First-principles data

Eu2SiO4 in P21/c / DFT-r2SCAN / density 6.79 g/cm³ / energy above competing phases -53 meV/atom / cohesive energy 6.14 eV/atom [lab value: density = 6.67 g/cm³ (monoclinic, single crystal, 293 K)]
triclinic SrSnGeO5 in P-1 / DFT-r2SCAN / density 5.50 g/cm³ / energy above competing phases -21 meV/atom / cohesive energy 5.15 eV/atom
tetragonal Cu2MgO4 in I41/amd / r²SCAN+U / density 4.57 g/cm³ / energy above competing phases 102 meV/atom
orthorhombic ordered MnNiGe0.5Si0.5 in Pmc21 / DFT-r2SCAN / density 7.23 g/cm³ / energy above competing phases 10 meV/atom / cohesive energy 4.47 eV/atom / states at Fermi level 0.33 per eV per atom
orthorhombic Al2HfO5 in Cmcm / DFT-r2SCAN / density 5.87 g/cm³ / energy above competing phases 96 meV/atom / cohesive energy 6.87 eV/atom
trigonal BaZrTeO6 in P-31c / DFT-r2SCAN / density 5.16 g/cm³ / energy above competing phases 11 meV/atom / cohesive energy 5.53 eV/atom
monoclinic AlCl3 in C2/m / DFT-r2SCAN / density 2.37 g/cm³ / energy above competing phases -514 meV/atom / cohesive energy 3.65 eV/atom [lab value: density = 2.4 g/cm³ (298 K), cohesive energy = 3.59 eV per atom (heats of formation)]
tetragonal BiOS in I4/mmm / r²SCAN+rVV10 / density 7.64 g/cm³ / energy above competing phases 81 meV/atom / cohesive energy 3.75 eV/atom
Sc5Te4 in I4/m / DFT-r2SCAN / density 4.98 g/cm³ / energy above competing phases 53 meV/atom / cohesive energy 4.40 eV/atom / states at Fermi level 0.74 per eV per atom
hexagonal K3Si(NO3)F6 in P63/mmc / r²SCAN+rVV10 / density 2.88 g/cm³ / energy above competing phases -6 meV/atom / cohesive energy 4.48 eV/atom
calcium ferrite-type NaScTiO4 / r²SCAN+rVV10 / density 3.87 g/cm³ / energy above competing phases 22 meV/atom / cohesive energy 6.37 eV/atom
orthorhombic La2NiP in Cmcm / DFT-r2SCAN / density 5.77 g/cm³ / energy above competing phases 38 meV/atom / cohesive energy 4.98 eV/atom / states at Fermi level 0.57 per eV per atom
tetragonal RuBe8Ge3Si4P16 in I-4 / DFT-r2SCAN / density 3.05 g/cm³ / energy above competing phases 60 meV/atom / cohesive energy 4.15 eV/atom
monoclinic CsAs3O8 in C2/c / DFT-r2SCAN / density 4.56 g/cm³ / energy above competing phases -50 meV/atom / cohesive energy 4.12 eV/atom
orthorhombic PtGeSe in Pca21 / DFT-r2SCAN / density 10.33 g/cm³ / energy above competing phases -187 meV/atom / cohesive energy 4.65 eV/atom [lab value: density = 10.52 g/cm³ (orthorhombic, X-ray density)]
tetragonal ordered Hf0.75Ti0.25O2 in I-42m / DFT-r2SCAN / density 9.04 g/cm³ / energy above competing phases 35 meV/atom / cohesive energy 7.52 eV/atom